reaction Ru(cymene)(tmm)(g) + 28 O3(g) → Ru(s) + 14 CO2(g) + 10 H2(g) + 28 O2(g), cymene: p-cymene, tmm: trimethylenemethane
functional: rev-vdW-DF2
remark: this method missed its lab check, putting depositions too far uphill
electronic reaction energy ΔE_r: -91.27 eV
free energy change of the reaction at 200 °C, 1 bar of each gas: -107.43 eV
free energy change of the reaction at 300 °C, 1 bar of each gas: -110.52 eV
free energy change of the reaction at 400 °C, 1 bar of each gas: -113.58 eV

overall reaction Mo(CH2CHCHCH2)3(g) + 12 HCOOH(g) → Mo(s) + 24 CO(g) + 21 H2(g)
functional: optB88-vdW//rev-vdW-DF2
remark: this method missed its lab check, putting depositions too far uphill
electronic reaction energy ΔE_r: 26.51 eV
free energy change of the reaction at 200 °C, 1 bar of each gas: -0.04 eV
free energy change of the reaction at 300 °C, 1 bar of each gas: -4.47 eV
free energy change of the reaction at 400 °C, 1 bar of each gas: -8.92 eV